Calculated properties

SrCu7O12 [Im-3], (110) surface | r²SCAN | r²SCAN adsorption energy of H: -2.40 eV
Sn29Ni16La12Sr4Sb3 [#35], (001) surface plane, slab: large | r²SCAN | r²SCAN adsorption energy of H: -0.20 eV | CO adsorption energy (r2SCAN): -0.46 eV | E_ads(H) − E_ads(CO) (r²SCAN): 0.27 eV